First-principles data

compound	symmetry	method	remark	ΔH_f [eV per atom]
Y2Zn2Te	P-6m2	r2SCAN meta-GGA	-	-0.91
MgBeGeTe4	I-4	DFT (PBEsol)	-	-0.30
BaB2SiS6	P1	RPA@r²SCAN	-	-1.16
AlGa3PAs3	Pmm2	HSE06 hybrid DFT	doubtful: it includes the strain energy of another functional's geometry	-0.52